(321)-oriented Ru3Si7 surface [Im-3m, no. 229] by GGA-PBEsol => WF 4.6 eV
YZr4N6 [Cmcm, no. 63] by r²SCAN => formation enthalpy -1.9 eV atom⁻¹
La3AlO6 [Cmc21] by r2SCAN+rVV10 => piezoelectric d coefficient for hydrostatic loading 2.2 pC/N, lowest eigenvalue of the piezoelectric strain tensor d_3jk (field along polar axis 3) -0.6 pC/N, maximum shear piezoelectric coefficient 4.5 pC/N, maximum thickness-shear electromechanical coupling coefficient k² 0.6 %
K2ZnO2 [Ibam, no. 72] by r²SCAN => modulus of elasticity in shear 15 GPa, Young's modulus 40 GPa